Simulation summary

Calculations on the transition structure for gas-phase silyl-group transfer between WOF$_{4}$ and Si$_{2}$Cl$_{6}$ to form WO(SiCl$_{3}$)F$_{3}$ and SiCl$_{3}$F (singlet path) with ωB97X-D3(BJ) yield an imag. freq. (abs. value) of 129 1/cm, a r_W–Cl (extra reactant–reactant bond) of 2.71 Å, a W-Cl Mayer bond order (extra bond between the reactants) of 0.35 and a Hirshfeld group charge Q of the atoms originating from the first reactant of 0.10 e.

Calculations on the gas-phase protonolysis TS for Si(OCH$_{3}$)$_{4}$ + HBr → SiBr(OCH$_{3}$)$_{3}$ + CH$_{3}$OH (singlet path) with ωB97X-D3(BJ) yield an imag. freq. (abs. value) of 61 1/cm and a Hirshfeld group charge Q of the atoms originating from the first reactant of 0.11 e.

With ωB97X-D3(BJ), we obtain for the transition state of the gas-phase insertion NiCl2 + SiF2 → Ni(SiClF2)Cl (triplet path, step 2 of 2) an imag. freq. (abs. value) of 72 1/cm, a Hirshfeld group charge Q of the atoms originating from the first reactant of -0.02 e and a net spin population on the first reactant fragment of 1.87.

Calculations on the transition state of the gas-phase protolysis WClF5 + HCl → WCl2F4 + HF (singlet path) with ωB97X-D3(BJ) yield an imag. freq. (abs. value) of 501 1/cm and a Hirshfeld group charge Q of the atoms originating from the first reactant of -0.04 e.